Computed values

Within r2SCAN-D4//ωB97X-D3(BJ), the gas-phase dissociative electron attachment e⁻ + PtMe3(OH) → PtMe2(OH) + CH3⁻ (remark: not checked against measurements) is found to have a thermochemical reaction threshold ΔE(0 K) of 2.06 eV.

the dissociative attachment process e + IrBr3 → Br⁻ + IrBr2 in the gas phase was studied in CCSD(T)//ωB97X-D3(BJ) (remark: not checked against measurements), where its thermochemical reaction threshold ΔE(0 K) equals -1.25 eV.

e + Sr(OH) → Sr+ + OH- + e (ion-pair production, gas phase) was studied in PBE0-D3(BJ)//ωB97X-D3(BJ) (remark: not checked against measurements), where its thermochemical reaction threshold ΔE(0 K) equals 8.12 eV.

Within CCSD(T)//ωB97X-D3(BJ), dissociative attachment (e + TeF → Te + F⁻, gas phase) (remark: not checked against measurements) is found to have a thermochemical reaction threshold ΔE(0 K) of 0.13 eV.

Within r2SCAN-D4//ωB97X-D3(BJ), the gas-phase electron-impact dissociative ionization ReCl2 + e⁻ → Cl⁺ + ReCl + 2e⁻ (remark: not checked against measurements; a ground state's spin is unsure) is found to have a thermochemical reaction threshold ΔE(0 K) of 17.80 eV.

Within PBE0-D3(BJ)//ωB97X-D3(BJ), the gas-phase ion-pair formation e⁻ + TiMe2 → TiMe⁺ + CH3⁻ + e⁻ (remark: not checked against measurements) is found to have a thermochemical reaction threshold ΔE(0 K) of 9.12 eV.

the dissociative attachment process e + WHF2 → H⁻ + WF2 in the gas phase was studied in CCSD(T)//ωB97X-D3(BJ) (remark: not checked against measurements; a ground state's spin is unsure), where its thermochemical reaction threshold ΔE(0 K) equals 1.79 eV.

the gas-phase electron-impact dissociative ionization AuH + e⁻ → Au⁺ + H + 2e⁻ was studied in r2SCAN-D4//ωB97X-D3(BJ) (remark: not checked against measurements), where its thermochemical reaction threshold ΔE(0 K) equals 12.82 eV.

Within PBE0-D3(BJ)//ωB97X-D3(BJ), the gas-phase dissociative electron attachment e⁻ + AlH2(NMe3) → AlH2⁻ + NMe3 (remark: not checked against measurements) is found to have a thermochemical reaction threshold ΔE(0 K) of 0.20 eV.

Within r2SCAN-D4//ωB97X-D3(BJ), the dissociative attachment process e + PF2 → F⁻ + PF in the gas phase (remark: not checked against measurements) is found to have a thermochemical reaction threshold ΔE(0 K) of 1.82 eV.

Within ωB97M-V//ωB97X-D3(BJ), the gas-phase ion-pair dissociation e⁻ + C3F6 → CF3CFCF⁺ (rearranged) + F⁻ + e⁻ (parent molecule: hexafluoropropene) (remark: not checked against measurements) is found to have a thermochemical reaction threshold ΔE(0 K) of 9.45 eV.

the gas-phase dissociative electron attachment e⁻ + ZnH(SiH3) → ZnH + SiH3⁻ was studied in ωB97M-V//ωB97X-D3(BJ) (remark: not checked against measurements), where its thermochemical reaction threshold ΔE(0 K) equals 1.53 eV.

the gas-phase dissociative ionization e⁻ + Ru(dmae) → Ru⁺ + dmae + 2 e⁻ (dmae: 2-dimethylaminoethoxo) was studied in PBE0-D3(BJ)//ωB97X-D3(BJ) (remark: not checked against measurements; a ground state's spin is unsure; an atom's spin-orbit lowering may be too small), where its thermochemical reaction threshold ΔE(0 K) equals 10.24 eV.

electron-impact ion-pair formation from gas-phase WCl2Br2 giving WCl2Br⁺ and Br⁻ was studied in CCSD(T)//ωB97X-D3(BJ) (remark: not checked against measurements; a ground state's spin is unsure), where its thermochemical reaction threshold ΔE(0 K) equals 8.04 eV.

Within B2GP-PLYP-D3(BJ)//ωB97X-D3(BJ), the gas-phase dissociative electron attachment e⁻ + SnMe2(tBu) → SnMe2⁻ + tBu (remark: not checked against measurements) is found to have a thermochemical reaction threshold ΔE(0 K) of 0.57 eV.

the gas-phase dissociative ionization e⁻ + RhOBr → RhO⁺ + Br + 2 e⁻ was studied in PBE0-D3(BJ)//ωB97X-D3(BJ) (remark: not checked against measurements), where its thermochemical reaction threshold ΔE(0 K) equals 11.55 eV.

Within CCSD(T)//ωB97X-D3(BJ), the gas-phase dissociative ionization e⁻ + CF3COMe → CH3C(O)CF2⁺ + F + 2 e⁻ (parent molecule: 1,1,1-trifluoroacetone) is found to have a thermochemical reaction threshold ΔE(0 K) of 13.69 eV.

the gas-phase dissociative ionization e⁻ + AlH2(OEt) → AlH2 + OEt⁺ (rearranged) + 2 e⁻ was studied in CCSD(T)//ωB97X-D3(BJ) (remark: not checked against measurements), where its thermochemical reaction threshold ΔE(0 K) equals 11.33 eV.

Within B2GP-PLYP-D3(BJ)//ωB97X-D3(BJ), the gas-phase dissociative electron attachment e⁻ + Te(vinyl)2 → Te(vinyl)⁻ + C2H3 (remark: not checked against measurements) is found to have a thermochemical reaction threshold ΔE(0 K) of 0.73 eV.

the gas-phase dissociative ionization e⁻ + HfCl3(NEt2) → HfCl3⁺ + NEt2 + 2 e⁻ was studied in ωB97M-V//ωB97X-D3(BJ) (remark: not checked against measurements), where its thermochemical reaction threshold ΔE(0 K) equals 12.00 eV.

the gas-phase dissociative electron attachment e⁻ + LaCp3 → LaCp2 + Cp⁻ was studied in PBE0-D3(BJ)//ωB97X-D3(BJ) (remark: not checked against measurements), where its thermochemical reaction threshold ΔE(0 K) equals 2.36 eV.

the gas-phase dissociative ionization e⁻ + n-C5H12 → CH3CH2CH2CH2CH2⁺ (rearranged) + H + 2 e⁻ (parent molecule: pentane) was studied in B2GP-PLYP-D3(BJ)//ωB97X-D3(BJ) (remark: this method's mean absolute error is over its lab check's limit), where its thermochemical reaction threshold ΔE(0 K) equals 11.12 eV.

dissociative electron capture by gaseous IrO3 to give IrO2⁻ and atomic oxygen was studied in r2SCAN-D4//ωB97X-D3(BJ) (remark: not checked against measurements), where its thermochemical reaction threshold ΔE(0 K) equals 1.55 eV.

electron-impact cracking of ZrH3 gas to ZrH2⁺ + H + 2e⁻ was studied in r2SCAN-D4//ωB97X-D3(BJ) (remark: not checked against measurements), where its thermochemical reaction threshold ΔE(0 K) equals 10.12 eV.

Within B2GP-PLYP-D3(BJ)//ωB97X-D3(BJ), the gas-phase ion-pair formation e⁻ + RuO2Cl2 → RuOCl2⁺ + O⁻ + e⁻ (remark: not checked against measurements; spin-contaminated) is found to have a thermochemical reaction threshold ΔE(0 K) of 12.75 eV.

Within ωB97M-V//ωB97X-D3(BJ), the gas-phase dissociative ionization e⁻ + ZrCpMe → ZrMe⁺ + Cp + 2 e⁻ (remark: not checked against measurements) is found to have a thermochemical reaction threshold ΔE(0 K) of 10.69 eV.

Within B2GP-PLYP-D3(BJ)//ωB97X-D3(BJ), electron-impact ion-pair formation from gas-phase RhH(CO) giving Rh(CO)⁺ and H⁻ (remark: not checked against measurements) is found to have a thermochemical reaction threshold ΔE(0 K) of 10.20 eV.

Within B2GP-PLYP-D3(BJ)//ωB97X-D3(BJ), the gas-phase dissociative ionization e⁻ + Pd(allyl)F → Pd(allyl) + F⁺ + 2 e⁻ (remark: not checked against measurements) is found to have a thermochemical reaction threshold ΔE(0 K) of 21.88 eV.

Within r2SCAN-D4//ωB97X-D3(BJ), dissociative electron capture by SO(OH) in the gas phase giving SO + OH⁻ (remark: not checked against measurements) is found to have a thermochemical reaction threshold ΔE(0 K) of 1.20 eV.

the gas-phase dissociative electron attachment e⁻ + S(OH)(OiPr) → S(OiPr)⁻ + OH was studied in B2GP-PLYP-D3(BJ)//ωB97X-D3(BJ) (remark: not checked against measurements), where its thermochemical reaction threshold ΔE(0 K) equals 1.41 eV.

electron-impact ion-pair formation from gas-phase OsI2 giving OsI⁺ and I⁻ was studied in PBE0-D3(BJ)//ωB97X-D3(BJ) (remark: not checked against measurements), where its thermochemical reaction threshold ΔE(0 K) equals 8.24 eV.

the gas-phase dissociative ionization e⁻ + WF3(NH2) → WF2(NH2) + F⁺ + 2 e⁻ was studied in B2GP-PLYP-D3(BJ)//ωB97X-D3(BJ) (remark: not checked against measurements; a ground state's spin is unsure), where its thermochemical reaction threshold ΔE(0 K) equals 22.58 eV.